DFT results

rucklidgeite (Bi2PbTe4), 2D sheet, layer count 1 by rev-vdW-DF2 -> cleavage energy 0.33 J/m²
(10-10) Sn2NiAg surface (space group No. 164), thickness t = 14.3 Å by PBE -> surface energy 0.79 J/m²